Simulation summary

With r2SCAN meta-GGA, we obtain for an O atom (bonded to 2 In and 1 Ga; 3.27 Å from the defect) at an O vacancy holding one H (charge +1; as H on metal; the missing O was bonded to 2 In and 1 Zn; nearest metals In at 2.0 Å, In at 2.2 Å, Zn at 2.6 Å, Ga at 3.4 Å and Ga at 3.6 Å) in a-InGaZnO4 (remark: such values missed their lab check; a learned potential made the glass; includes a lasting rearrangement of the glass) a C_Q(¹⁷O) of 4.21 MHz and an asymmetry ηQ of the quadrupole coupling tensor of 0.50.